1. delafossite copper aluminum dioxide (space group R-3m, rhombohedral), Bi_Cu center, 1 out of 13: DFT (PBEsol) (remark: doubtful: two programs disagree under PBEsol) largest atomic spin magnetic moment 0.170 μ_B
2. Ba2CaRuSe6 (space group C2/m): hybrid DFT (HSE06) largest atomic spin magnetic moment 0.001 μ_B